Simulation summary

With GGA-PBEsol, we obtain for HfTa3Zr4 (Cmmm) a DOS near EF (about ±0.2 eV) of 1.532 states/eV per atom. With GGA-PBEsol, we obtain for Co7Pd (P-6m2) (-0.5% (10-10) biaxial strain) a DOS near EF (about ±0.2 eV) of 0.823 states/eV per atom, a spin polarization around the Fermi energy of -61.36 %, a max. atomic spin moment ms of 1.705 Bohr magnetons, a strain energy of 0.820 meV atom⁻¹ and an avg. in-plane stress (+ = tension) of -2.200 GPa. With r²SCAN, we obtain for Ta (Im-3m) ((111) plane strained biaxially by +1%, remaining dimensions unchanged) a DOS near EF (about ±0.2 eV) of 1.309 states/eV per atom, an average electron speed at the Fermi level of 5.974 10⁵ m/s, a strain energy of 5.058 meV atom⁻¹ and an avg. in-plane stress (+ = tension) of 4.224 GPa. With GGA-PBEsol, we obtain for ZrNiSi3 (Cmmm) (P = 12 GPa) a DOS near EF (about ±0.2 eV) of 0.205 states/eV per atom. With GGA-PBEsol, we obtain for IrGa2 (Fm-3m) a DOS near EF (about ±0.2 eV) of 0.428 states/eV per atom and an average electron speed at the Fermi level of 8.686 10⁵ m/s. Calculations on hcp Zn with HSE (remark: doubtful: the k-mesh, or the interpolation on it, may be too coarse) yield a DOS near EF (about ±0.2 eV) of 0.190 states/eV per atom and an average electron speed at the Fermi level of 14.68 10⁵ m/s. With TM, we obtain for HfGe2 (Cmcm) a DOS near EF (about ±0.2 eV) of 0.300 states/eV per atom. Calculations on L12 TiPd3 (Pm-3m) (-1.2% uniaxial strain parallel to [111]) with HSE yield a DOS near EF (about ±0.2 eV) of 0.246 states/eV per atom, an average electron speed at the Fermi level of 4.085 10⁵ m/s, a strain energy of 2.379 meV atom⁻¹ and a σ (uniaxial, tension positive) of -3.568 GPa. With GAM, we obtain for MgMnRu4Ga2 (P4/mmm) (at 7.5 GPa) a DOS near EF (about ±0.2 eV) of 0.790 states/eV per atom, a spin polarization around the Fermi energy of 32.32 % and a max. atomic spin moment ms of 3.241 Bohr magnetons. Calculations on CrNi6Ge (P4/mmm) with GGA-PBEsol yield a DOS near EF (about ±0.2 eV) of 0.931 states/eV per atom, a spin polarization around the Fermi energy of 58.04 % and a max. atomic spin moment ms of 1.711 Bohr magnetons. Calculations on ZnSc2O (R-3m) with r2SCAN+rVV10 yield a DOS near EF (about ±0.2 eV) of 0.536 states/eV per atom and an average electron speed at the Fermi level of 3.914 10⁵ m/s. Calculations on Cr5Pb (Cmmm) with BLYP yield a DOS near EF (about ±0.2 eV) of 0.640 states/eV per atom. With r²SCAN, we obtain for a 2D form of MoTe2 (biaxial in-plane strain ε = +3.2%) (remark: doubtful: the average over energy may be far from the value at the Fermi level itself, and can even change the other way) a DOS near EF (about ±0.2 eV) of 0.189 states/eV per atom. With r2SCAN+D3(BJ), we obtain for Sn2PSe2 (R-3m) (-0.8% uniaxial strain along [11-20]) a DOS near EF (about ±0.2 eV) of 0.220 states/eV per atom, a strain energy of 0.478 meV atom⁻¹ and a σ (uniaxial, tension positive) of -0.854 GPa. With HSEsol, we obtain for CsCl-type PdIn a DOS near EF (about ±0.2 eV) of 0.254 states/eV per atom and an average electron speed at the Fermi level of 14.05 10⁵ m/s. Calculations on Zr2AlO (P63/mmc) with GAM yield a DOS near EF (about ±0.2 eV) of 0.578 states/eV per atom. Calculations on SrMgPd2Hg (I-4m2) with LDA (VWN) yield a DOS near EF (about ±0.2 eV) of 0.377 states/eV per atom. Calculations on Y2ScInN (P4/mmm) with revTPSS yield a DOS near EF (about ±0.2 eV) of 0.453 states/eV per atom. Calculations on ScSbS (P4/nmm) (cell parameters taken from ScAsS) with optPBE-vdW (remark: doubtful: the k-mesh, or the interpolation on it, may be too coarse) yield a DOS near EF (about ±0.2 eV) of 0.092 states/eV per atom. Calculations on YCoIn5 (P4/mmm) (+2.4% [001] uniaxial strain, lateral dimensions fixed) with DFT-LDA yield a DOS near EF (about ±0.2 eV) of 0.357 states/eV per atom, a strain energy of 5.188 meV atom⁻¹ and a σ (uniaxial, tension positive) of 3.392 GPa. Calculations on W2NbGe2 (P4/mbm) (on the lattice of Hf2NbGe2) with revTPSS yield a DOS near EF (about ±0.2 eV) of 0.870 states/eV per atom. Calculations on NbGe (Immm) (-0.75% uniaxial strain along [100]) with r²SCAN yield a DOS near EF (about ±0.2 eV) of 0.267 states/eV per atom, an average electron speed at the Fermi level of 3.503 10⁵ m/s, a strain energy of 0.538 meV atom⁻¹ and a σ (uniaxial, tension positive) of -1.139 GPa. With r2SCAN+rVV10, we obtain for SnSTe (R-3m) a DOS near EF (about ±0.2 eV) of 0.345 states/eV per atom. Calculations on Hf5TaAg2 (P-4m2) (+1.2% uniaxial strain along [001]) with r2SCAN+SOC yield a DOS near EF (about ±0.2 eV) of 0.871 states/eV per atom.